Simulation summary

Crystal & Space group & System & Theory & Remark & Result \\
\hline
CoAuCuIn & F-43m & - & AM05 & - & density of states within about 0.2 eV of the Fermi level 0.785 states/eV per atom; mean Fermi velocity 3.844 10⁵ m/s \\
PtNiGe2(100) surface & Pmn2_1 & 5.5 Å thin film & DFT (PBE) & - & density of states within about 0.2 eV of the Fermi level 0.591 states/eV per atom \\
La & - & (0001) film, about 9 Å thick, with Sc for the outermost La & LDA (VWN) & doubtful: the average over energy may be far from the value at the Fermi level itself, and can even change the other way & density of states within about 0.2 eV of the Fermi level 3.446 states/eV per atom \\
SnSi5C2(010) surface & Cm & 7.1 Å thin film & DFT (PBE) & - & density of states within about 0.2 eV of the Fermi level 0.212 states/eV per atom \\